First-principles data

HSE06 ΔSCF on r2SCAN+rVV10 geometries run on a-SiO2 (4.1 Si-CH3/nm²), surface C atom (bonded to 3 H, and to F of the adsorbate; 2.0 Å below the adsorbate-free surface's top heavy atom) beside reacted ClF3 (split into ClF (with no bond to the surface), CH3F (with CH3 from the slab, with no bond to the surface) and F (on Si)), coverage 0.69 × 10¹⁴ cm⁻² (remark: its lab check passed, but had no case like this; one small patch, and a learned potential made the glass; other products may be lower) finished: core-level C 1s binding energy (from the vacuum level of the adsorbate-free surface, calibrated to one measured line) = 291.77 eV
PBEsol ΔSCF on r2SCAN+rVV10 geometries run on Ir(111), with a quarter layer of O in fcc hollows (2×2), C atom (bonded to 2 H, and to 3 Ir of the surface) of intact adsorbed CH2, coverage 0.98 per nm² (remark: partly dissociated, with a bond stretched by over 18%; at best metastable, as a reacted form is lower) finished: core-level C 1s binding energy (from the Fermi level, calibrated to one measured line) = 284.43 eV
r2SCAN ΔSCF on r2SCAN+rVV10 geometries run on bare RuAl (110) substrate, C atom (bonded to 2 H, N and C) of intact adsorbed HNEtMe, coverage 1.00 × 10¹⁴ cm⁻² (remark: its lab check passed, but had no case like this) finished: core-level C 1s binding energy (from the Fermi level, calibrated to one measured line) = 286.19 eV
HSE06 ΔSCF on r2SCAN+rVV10 geometries run on amorphous Al2O3 with 7.2 OH per nm², C atom (bonded to 2 H and 2 C; one of 2 alike) of intact adsorbed BuNH2, coverage 0.90 per nm² (remark: one small patch, and a learned potential made the glass; the surface is metastable, as it has a lower form) finished: core-level C 1s binding energy (from the vacuum level of the adsorbate-free surface, calibrated to one measured line) = 290.41 eV
PBEsol ΔSCF on r2SCAN+rVV10 geometries run on gaseous tetramethyltin (SnMe4), C atom (bonded to 3 H and Sn; one of 4 alike), isolated-molecule calculation finished: core-level C 1s binding energy (from the vacuum level, calibrated to one measured line) = 289.67 eV, core-level C 1s binding-energy shift (relative to C bonded to 4 H in gaseous CH4) = -1.17 eV
RPBE ΔSCF on r2SCAN+rVV10 geometries run on Cu(111) (clean surface), C atom (bonded to 2 H and 2 C; one of 2 alike) of intact adsorbed tricarbonyl(1,3-cyclohexadiene)ruthenium, coverage 1.14 × 10¹⁴ cm⁻² (remark: its lab check passed, but had no case like this; at best metastable, as a reacted form is lower; the hole is probably overscreened in this small cell; a charge-transfer final state, so the main line may lie higher) finished: core-level C 1s binding energy (from the Fermi level, calibrated to one measured line) = 285.33 eV
HSE06 ΔSCF on r2SCAN+rVV10 geometries run on F–Si(100)(2×1) with one Si–F bond per dimer atom, C atom (bonded to H, N and C; one of 2 alike) of intact adsorbed pyridine, coverage 0.85 × 10¹⁴ cm⁻² (remark: at best metastable, as a reacted form is lower; less sure, as electrons probably drifted into a level that the hole pulls down) finished: core-level C 1s binding energy (from the vacuum level of the adsorbate-free surface, calibrated to one measured line) = 292.35 eV
HSE06 ΔSCF on r2SCAN+rVV10 geometries run on hydroxylated monoclinic HfO2(-111), with 2.3 terminal OH and 2.3 bridging OH per nm², C atom (bonded to 2 H, N and C) of intact adsorbed (3-aminopropyl)triethoxysilane, coverage 0.76 per nm² (remark: its lab check passed, but had no case like this; partly dissociated, with a bond stretched by over 18%; a bond of the surface opens) finished: core-level C 1s binding energy (from the vacuum level of the adsorbate-free surface, calibrated to one measured line) = 291.11 eV